r2SCAN meta-GGA predicts that Fe3C-type Pd3Si has a heat of formation of -0.61 eV atom⁻¹. Experiment gives Pd3Si (Pnma) a formation enthalpy of -253 kJ/mol (298 K).